Compound & Space group & Case & Theory & Remark & Result \\
\hline
Hf$_{3}$Au$_{2}$Al intermetallic & Fd-3m, cubic & Ag on the Au site ($\mathrm{Ag_{Au}}$), on 1 of 8 sublattice sites & DFT (PBEsol) & - & calculated occupied-unoccupied gap 0.000 eV \\
tantalum sulfide (Ta$_{2}$S) & - & vanadium on the Ta site (13-fold site) in a sheet, dopant: V, 6.25% & vdW-DF3-opt2 & - & calculated occupied-unoccupied gap 0.000 eV \\
Sn$_{3}$Ge$_{3}$Si & Cm, monoclinic & neutral Ge on the Si site ($\mathrm{Ge_{Si}}$) (site 1 of 2), 42 atoms per supercell & HISS & - & calculated occupied-unoccupied gap 0.019 eV \\
rubidium scandium bromide (Rb$_{3}$ScBr$_{6}$) & R-3, rhombohedral & Se on the Br site ($\mathrm{Se_{Br}}$), on 1 of 18 sublattice sites & HSE06 hybrid DFT & - & calculated occupied-unoccupied gap 1.934 eV; total spin magnetic moment of the cell 1 μ_B; maximum site-projected spin moment 0.506 μ_B \\
BaAu$_{2}$GeTe$_{4}$ & I222, orthorhombic & - & r2SCAN+D3(BJ) & doubtful: the k-points may have missed a band edge, or a crossing of bands & calculated occupied-unoccupied gap 0.144 eV \\
Bi2MoO6 & P42/mnm & Sn substituting for Bi, 12.5% Sn & rev-vdW-DF2+U & - & calculated occupied-unoccupied gap 0.335 eV \\
nickel thallium osmium oxide (NiTl$_{2}$OsO$_{6}$) & Fm-3m, cubic & neutral O vacancy ($\mathrm{V_{O}}$), 40 atoms per supercell & HSE06 hybrid DFT & not the ground state; doubtful: the moment doesn't fit the electron count, so bands are partly filled on this k-mesh & calculated occupied-unoccupied gap 0.000 eV; total spin magnetic moment of the cell 7.5 μ_B; maximum site-projected spin moment 1.775 μ_B \\
InGa3Al3Sb7 & Imm2 & neutral Ga interstitial, 28-atom cell & DFT (PBEsol) & - & calculated occupied-unoccupied gap 0.000 eV \\
TlSe-type In$_{0.5}$Ga$_{0.5}$Te & - & Cd on the In site ($\mathrm{Cd_{In}}$), on 1 of 8 sublattice sites & HSE06 hybrid DFT & - & calculated occupied-unoccupied gap 0.000 eV \\
4H-germanium & - & substitutional S ($\mathrm{S_{Ge}}$) (site 1 of 2), on 1 of 32 sublattice sites & DFT (PBEsol) & - & calculated occupied-unoccupied gap 0.000 eV \\
In$_{4}$Al$_{2}$P$_{5}$Sb & P1, triclinic & Sn on the P site ($\mathrm{Sn_{P}}$) (site 4 of 5), on 1 of 10 sublattice sites & HSE06 hybrid DFT & - & calculated occupied-unoccupied gap 0.000 eV \\
chalcopyrite silver selenogallate & - & Nb on the Ga site ($\mathrm{Nb_{Ga}}$), on 1 of 8 sublattice sites & HSE06 hybrid DFT & - & calculated occupied-unoccupied gap 0.617 eV; total spin magnetic moment of the cell 2 μ_B; maximum site-projected spin moment 1.354 μ_B \\